Calculated properties

CH3CH(CH2)OH* → CH3CH(CH)OH* + H* on Co(0001) | optB88-vdW//rev-vdW-DF2 (remark: not checked against measurements) | reaction energy for separately adsorbed reactants and products -0.12 eV
H loss from SiHCl3* to give SiCl3* and H* on the Si-terminated (111) facet of C54-type TiSi2 already carrying 8.8 Si adatoms per nm², in-plane cell area 1.36 nm² | rev-vdW-DF2 (remark: not checked against measurements) | reaction energy for separately adsorbed reactants and products -0.59 eV
Al(CH3)3Cl* + MoO2Cl* → Al(CH3)2Cl* + MoO2(CH3)Cl* on Mo(321) | r²SCAN+rVV10//rev-vdW-DF2 (remark: this method puts whole depositions too far uphill) | reaction energy for separately adsorbed reactants and products -0.94 eV
decomposition of adsorbed CH2OH to adsorbed CH2 and adsorbed OH on the Ru(0001) surface | optB88-vdW//rev-vdW-DF2 (remark: not checked against measurements) | reaction energy for separately adsorbed reactants and products -0.86 eV
elementary step HCO* → CO* + H* at the Co/Si-terminated (110) surface of CoSi2 | RPBE//rev-vdW-DF2 (remark: not checked against measurements) | reaction energy for separately adsorbed reactants and products -0.67 eV
a-Si3N4 with 4.3 NH2/nm² and 4.3 NH/nm², reaction [CH2O3S]H* + RuO4 → [CH2O3S]ORuO2(OH)* at a full inhibitor layer of methanesulfonic acid (bound by MeSO3H + NH2* → CH3SO3* + NH3; 3.4 per nm²), less one molecule per cell,, A = 1.16 nm² per cell | rev-vdW-DF2//r²SCAN+rVV10 (remark: not checked against measurements; its edge-sharing tetrahedra may be unusually reactive; one patch of a glass that a learned potential made; the slab has a lower form) | reaction energy from the separated reactants to the adsorbed products -0.68 eV
dissociation AlI* → Al* + I* on Al/Ni-terminated NiAl(110) | RPBE//rev-vdW-DF2 (remark: this method puts whole depositions too far uphill) | reaction energy for separately adsorbed reactants and products 0.87 eV
Nb(110) with a terrace Cl coverage of 4.9 nm⁻², etch step *NbOCl + *Cl → NbOCl2(g) (the Nb is an adatom, and takes Cl from the terrace), surface area of 1.23 nm² per cell | r²SCAN+rVV10 (remark: not checked against measurements) | reaction energy with the products still adsorbed 0.42 eV | energy change to the adsorbed product in its lowest-energy binding mode found 0.20 eV
bare TiN(100), reaction ZnEt2 → C4H9Zn* + H* (by C-H scission, with the H going to the surface's N; ZnEt2 = diethylzinc), 1.16 nm² cell | RPBE//r²SCAN+rVV10 (remark: not checked against measurements; the product is barely a minimum) | reaction energy from the separated reactants to the adsorbed products 1.87 eV
oxygen loss from adsorbed CH2C(O)CHC(CH2)O (CH2C(O)CHC(CH2)O* → CH2CCHC(CH2)O* + O*) on the Ni/Si-terminated NiSi(010) slab with bulk axes b < a < c | RPBE//rev-vdW-DF2 (remark: not checked against measurements) | reaction energy for separately adsorbed reactants and products -0.63 eV
the reaction CH3C* + O* → CH2C* + OH* on Cu(111) | rev-vdW-DF2 (remark: not checked against measurements) | reaction energy for separately adsorbed reactants and products -0.28 eV
CH3N* → CH3* + N* on Rh(111) | rev-vdW-DF2 (remark: not checked against measurements) | reaction energy for separately adsorbed reactants and products 0.35 eV
(111) surface of silicon with one H atop every top-layer Si atom, etch step (*Si)2SiCl2 → the surface without it + SiCl2(g) (SiCl2 leaving; once the site has reacted with 1 HCl), surface area of 1.15 nm² per cell | rev-vdW-DF2//r²SCAN+rVV10 (remark: not checked against measurements) | reaction energy with the products still adsorbed 2.22 eV
4H-polytype SiC, (0001) surface with bilayer steps, remaining dangling bonds terminated by H, reaction C2H5* → H* + C2H4(g) (β-hydride elimination; the group's β H atom goes to the C atom that bore the alkyl) at two neighbouring atoms of a step's edge (C-C2H5 and C-H), A = 2.62 nm² per surface cell | HSE06-D3(BJ)//r²SCAN+rVV10 (remark: not checked against measurements) | net reaction energy to the desorbed, separated products 0.69 eV | ΔEr to the adsorbed product state, prior to desorption 0.40 eV | energy required to desorb the gaseous product 0.30 eV
α-Al2O3 (0001), clean surface, etch step (*F)2(*O)3AlF → the surface without it + AlF3(g) (AlF3 leaving; once the site has reacted with 3 HF), surface area of 1.37 nm² per cell | r²SCAN+rVV10 (remark: not checked against measurements; it's only for a move to another site; other bonds change too) | reaction energy with the products still adsorbed 1.28 eV
dissociation of adsorbed C2H4 into CH2CH* and H* on Si-terminated TaSi2(10-12) | optB88-vdW//rev-vdW-DF2 (remark: not checked against measurements) | reaction energy for separately adsorbed reactants and products -0.03 eV
surface decomposition of SiBrCl* to SiCl* + Br* on the Si termination of tetragonal-phase MoSi2(112) | rev-vdW-DF2 (remark: not checked against measurements; the surface itself rearranges) | reaction energy for separately adsorbed reactants and products -0.29 eV
Al-terminated Al3Ta(110): AlH2(N(CH3)3)* -> AlH(N(CH3)3)* + H* | rev-vdW-DF2 (remark: this method puts whole depositions too far uphill) | reaction energy for separately adsorbed reactants and products 0.62 eV
Si0.5Ge0.5(100)-(2×1), with one H on each dimer atom, reaction BuSH → SBu* + H* (by S-H scission, opening one of the surface's Si-Ge bonds; BuSH = butanethiol), 1.22 nm² cell | rev-vdW-DF2//r²SCAN+rVV10 (remark: not checked against measurements; one random arrangement of the alloy) | reaction energy from the separated reactants to the adsorbed products -0.67 eV
amorphous MoO3 with 4.1 OH per nm² (a model of molybdenum's native oxide), reaction O-H* + MoO2Cl2 → O-MoOCl2(OH)*, 1.46 nm² cell | optB88-vdW//r²SCAN+rVV10 (remark: not checked against measurements; one patch of a glass that a learned potential made) | ΔEr for forming the adsorbed products from the non-interacting reactants, with the surface annealed -0.36 eV
surface reaction Ir(CH2CHCH2)(CO)3* + O* ⟶ Ir(CH2CCH2)(CO)3* + OH* on the Ir(111) slab | rev-vdW-DF2 (remark: this method puts whole depositions too far uphill; a bond is so stretched that an adsorbate may be little more than its pieces; a ligand is bound by another atom than usual) | reaction energy for separately adsorbed reactants and products -0.02 eV
amorphous TiO2 with 4.1 OH per nm², reaction [C2H3O2]* + Ru(tmm)(CO)3 → [C2H3O2]Ru(tmm)(CO)2* + CO (Ru(tmm)(CO)3 = tricarbonyl(trimethylenemethane)ruthenium) at a full inhibitor layer of acetic acid (bound by AcOH + OH* → C2H3O2* + H2O; 4.1 per nm²), less one molecule per cell,, 1.46 nm² cell | HSE06-D3(BJ)//r²SCAN+rVV10 (remark: not checked against measurements; one patch of a glass that a learned potential made) | reaction energy from the separated reactants to the adsorbed products 0.68 eV | reaction energy between isolated reactants and isolated products 0.91 eV
reaction Ru(EtCp)* + H* → Ru* + EtCpH* on Ru/Si-terminated CsCl-type RuSi(110), EtCpH: 1-ethylcyclopentadiene | optB88-vdW//rev-vdW-DF2 (remark: this method puts whole depositions too far uphill) | reaction energy for separately adsorbed reactants and products 1.49 eV
W(110) with a terrace I coverage of 0.9 nm⁻², etch step *WI2 + *I → WI3(g) (the W is an adatom, and takes I from the terrace), surface area of 1.13 nm² per cell | RPBE//r²SCAN+rVV10 (remark: not checked against measurements; other bonds change too; the open-shell product is less sure) | energy change of reaction through to fully separated products 5.37 eV | E_des(product) 5.33 eV